Calculated properties

We ran LAK on r2SCAN geometries on an In atom (bonded to 5 O and 1 H; to 5 O without the defect; 2.02 Å from the defect) at two interstitial H from a split H2 (charge 0; as one H on metal and a hydroxyl; the metals nearest to either H are In at 1.9 Å, In at 2.0 Å, In at 2.5 Å, In at 2.6 Å and In at 2.7 Å) in a-InGaZnO (In:Ga:Zn = 10:1:1) (remark: such values missed their lab check, which had only other elements; a learned potential made the glass; the sign means little, as η is near 1) and found that its ¹¹⁵In nuclear quadrupole coupling constant (C_Q) is 209 MHz.

When substitutional copper (Cu_In) near the interface in an amorphous HfO2-on-In2O3 stack, both layers amorphous (3.2 angstroms inside the In2O3 (amorphous) from interface 1) is calculated with HISS (remark: one site in one model; the glass itself may hold the carrier; includes a wider rearrangement of the stack; involves a charge at which the stack's own anions bond to each other), the E(+4/+3) − E_V, with E_V of amorphous In2O3 is 0.78 eV, the E(+2/0) − E_V, with E_V of amorphous In2O3 is 2.03 eV and the E(+1/-1) − E_V, with E_V of amorphous In2O3 is 2.00 eV.